Crystal	Method	Remark	Result
CuInS2(110) covered by HfMo2(110)	r2SCAN+rVV10	-	shortest distance across 2.33 Å; interface dipole -0.69 eV
CuAl contact on β-Ga2O3(100)	r2SCAN with HSE06 band edges	this method failed its lab check	electron barrier -0.01 eV; hole barrier 4.20 eV
CuGaS2(110)/ZnGeP2(110) interface	HSE	not checked against measurements	valence offset (film less substrate) -0.27 eV; conduction offset (film less substrate) 0.05 eV
Ba2NF(0001) covered by ZrSiO4(100)	r2SCAN+rVV10	-	work of separation 1.06 J/m²; shortest distance across 2.02 Å; interface dipole 0.74 eV
Fm-3m NaCl(100) on P21/c Ca3WO6(001)	r2SCAN+rVV10	-	work of separation 0.97 J/m²; shortest distance across 2.25 Å; interface dipole 0.52 eV
Ag contact on Si(001)	r²SCAN	-	interface energy 0.94 J/m²
crystalline IrTa gate electrode on HfO2, interfacial oxygen 4.5 nm⁻²	r2SCAN with HSE06 band edges	a learned potential made the glass; doubtful	hole barrier 3.421 eV
BaZnOS(010) covered by Co2B(101)	r2SCAN+rVV10	this method failed a lab check: work of separation	work of separation 1.34 J/m²